First-principles data

Task: estimate the r2SCAN+rVV10 result for BuPO3H2 adsorbed on amorphous HfO2 with 6.7 OH per nm² (coverage 0.42 per nm², intact) (remark: one small patch, and a learned potential made the glass; at best metastable, as a reacted form is lower in r2SCAN+rVV10).
Answer: deformation energy of the surface 0.84 eV, deformation energy of the adsorbate 0.57 eV, interaction energy of the deformed adsorbate and surface -3.46 eV and nonlocal dispersion term of the adsorption energy -0.44 eV

Q: What does r2SCAN+rVV10 give for adsorbed HfI4 on unpassivated Si(100) with a p(2×2) buckled-dimer reconstruction (coverage 0.85 per nm², intact)?
A: The deformation energy of the surface is 0.92 eV, the deformation energy of the adsorbate is 3.39 eV, the interaction energy of the deformed adsorbate and surface is -6.58 eV, the nonlocal dispersion term of the adsorption energy is -0.58 eV, the zero-point energy change on adsorption is 0.01 eV and the highest harmonic wavenumber of the adsorbate is 179 cm-1.

Q: What does r2SCAN+rVV10 give for SiPh(OMe)3 adsorbed on α-cristobalite SiO2(101) with 4.9 single silanols per nm² (coverage 0.61 per nm², intact)?
A: The deformation energy of the surface is 0.31 eV, the deformation energy of the adsorbate is 0.17 eV, the interaction energy of the deformed adsorbate and surface is -1.60 eV and the nonlocal dispersion term of the adsorption energy is -0.41 eV.

Q: What does r2SCAN+rVV10 give for C2H6 adsorbed on fluorinated α-Al2O3(0001), with 15.3 bridging F per nm² (coverage 0.73 per nm², intact)?
A: The deformation energy of the surface is 0.00 eV, the deformation energy of the adsorbate is 0.00 eV, the interaction energy of the deformed adsorbate and surface is -0.17 eV and the nonlocal dispersion term of the adsorption energy is -0.13 eV.